Calculated properties

1. (010) Ti3Se surface (Cmcm, no. 63), film thickness 4.7 Å: DFT (PBEsol) surface formation energy 2.07 J/m^2